DFT results

formula; symmetry; case; method; calculated energy gap [eV]; experiment
CuCr2S4; P2/m; -; LDA; 0.00; CuCr2S4 (spinel, Fd-3m): band gap = 0 eV (metallic, no gap)
TiSi2O6; C222; -2.25% biaxial strain in the (100) plane; mBJ; 5.19; -
Ge2NCl; -; isolated sheet, in-plane εxx = εyy = +2%; PBE; 0.75; -
MgV2O6; C2/m; -; PBEsol; 2.48; -